First-principles data

PET-OMat-S (machine-learned potential) predicts that V_W[0] in Mo2WSi6 [C222, no. 21] (36-atom cell, from the pure elements) has an energy of formation of 2.45 eV.
PET-OMat-S (machine-learned potential) gives V_S[0] (site 5 of 8) in a sheet of NbIr2BiS8 (36-atom cell, from the pure elements) an energy of formation of 0.13 eV.
PBEsol predicts that Ge_Si[0] (next to 1 Ge, 6 Pt and 1 Si) in Pt8Ge3Si5 [Cm, no. 8] (32-atom cell, from the pure elements) has an energy of formation of 0.40 eV.
SevenNet-l3i5 (machine-learned potential) predicts that V_Bi[0] in C15 Bi2Cs (24-atom cell, Cs-rich) has an energy of formation of -0.07 eV.
PET-OMat-S (machine-learned potential) predicts that V_Sc[0] in rock-salt scandium monoarsenide [Fm-3m, no. 225] (32-atom cell, Sc-rich) has an energy of formation of 4.98 eV.
MACE-MPA-0 (machine-learned potential) gives a neutral H interstitial in AlN [F-43m] (54-atom cell, Al-rich) an energy of formation of 1.70 eV.
PBEsol gives Si_Mn[0] in FeSi-type manganese silicide (32-atom cell, Mn-rich) an energy of formation of 2.74 eV.
PET-MAD-S 1.6 (machine-learned potential) gives V_C[0] in HfTiCN [R3m, no. 160] (28-atom cell, from the pure elements) an energy of formation of 1.99 eV.
PBE predicts that Ge_Sn[0] in Ge7Sn [P3m1, no. 156] (under +3% of biaxial strain in the (0001) plane, 32-atom cell, Sn-rich) has an energy of formation of -0.04 eV.
r2SCAN+D3(BJ) predicts that N_i[0] in β-trisilicon tetranitride [P63/m, no. 176] (28-atom cell, N-rich) (remark: doubtful: it includes the strain energy of another functional's geometry) has an energy of formation of 4.86 eV.
rev-vdW-DF2 predicts that V_Te[0] in MoSeTe [P-3m1, no. 164] (24-atom cell, from the pure elements) has an energy of formation of 2.47 eV.
PBEsol predicts that a neutral O vacancy (4-fold site) in Be4TeO7 [F-43m] (48-atom cell, from the pure elements) has an energy of formation of 7.21 eV.
rVV10 gives H_i[0] in MoWS2Te2 [P-6m2, no. 187] (24-atom cell, from the pure elements) an energy of formation of 0.36 eV.
MACE-MPA-0 (machine-learned potential) gives V_C[0] in Zr4CN3 [Pmmm, no. 47] (32-atom cell, from the pure elements) an energy of formation of 1.79 eV.
SevenNet-l3i5+D3(BJ) (machine-learned potential) predicts that V_Si[0] (site 3 of 3) in Ti2Si3C5 [R3m, no. 160] (40-atom cell, from the pure elements) (remark: doubtful: the cell, or its vacuum, may be too small for this result) has an energy of formation of 5.38 eV.
SevenNet-0 (machine-learned potential) gives V_O[0] (next to 6 Mg) in CuMg3O4 [Pm-3m, no. 221] (32-atom cell, from the pure elements) an energy of formation of 5.47 eV.